Simulation summary

- BiSbS2Te (P2/m): PET-OMAD-S+D3(BJ) (machine-learned potential) (remark: doubtful: the cell and its end members may not have kept one structure) energy of mixing from Bi2S2Te and Sb2S2Te in the R-3m structure -1.407 meV/atom